DFT results

r²SCAN+rVV10 gives HfBi$_2$O$_4$S in No. 123 a bulk modulus B of 135 GPa.
r²SCAN+U predicts that NiZnO$_2$ in No. 166 has a bulk modulus B of 202 GPa.
PBEsol gives PtCaGe in No. 198 a bulk modulus B of 80 GPa.
PBEsol predicts that Mo$_{11}$Zn$_5$Na$_6$N$_{22}$ in No. 156 has a bulk modulus B of 192 GPa.
r²SCAN+U predicts that Mn2TiO6 in P-31m has a bulk modulus B of 243 GPa.
r²SCAN+U gives VO2F in Cmc21 a bulk modulus B of 20 GPa.
PBEsol gives Al$_3$Mg in No. 166 a bulk modulus B of 67 GPa.
r²SCAN+rVV10 predicts that Mo$_2$BaK$_2$O$_8$ in No. 166 has a bulk modulus B of 44 GPa.
r2SCAN predicts that Y$_4$GeSi$_3$O$_{14}$ in No. 6 has a bulk modulus B of 112 GPa.
r2SCAN gives CsY4BiTe4 in R-3m a bulk modulus B of 44 GPa.
r2SCAN predicts that α-pentatantalum trisilicide has a bulk modulus B of 230 GPa.
r2SCAN predicts that PaLaO$_4$ in No. 141 has a bulk modulus B of 194 GPa.
r²SCAN+rVV10 predicts that Sb$_2$SeS$_2$ in No. 160 has a bulk modulus B of 37 GPa.
r2SCAN predicts that Ga$_2$Tb$_4$O$_9$ in No. 14 has a bulk modulus B of 136 GPa.
r²SCAN+rVV10 predicts that Cs2HgGeTe4 in Fddd has a bulk modulus B of 13 GPa.
PBEsol predicts that Be$_3$Mn in No. 221 has a bulk modulus B of 161 GPa.
r²SCAN+rVV10 predicts that AgCuIn₂Te₄ in I-42m, #121 has a bulk modulus B of 49 GPa.
r²SCAN+U gives Ba2CuWO6 in I4/mmm a bulk modulus B of 130 GPa.
r2SCAN predicts that MnNiAs in Pnma has a bulk modulus B of 125 GPa.
r2SCAN predicts that Sc$_2$Y$_4$Li$_2$N$_7$ in No. 166 has a bulk modulus B of 153 GPa.
r2SCAN gives GaPtPa in No. 216 a bulk modulus B of 138 GPa.
r²SCAN+D4 gives Ti2OTe2 in I4/mmm a bulk modulus B of 39 GPa.
r2SCAN gives Li$_8$Sb in No. 164 a bulk modulus B of 20 GPa.
r²SCAN+rVV10 predicts that Hf(CN$_2$)$_2$ (hafnium carbodiimide) in No. 60 has a bulk modulus B of 48 GPa.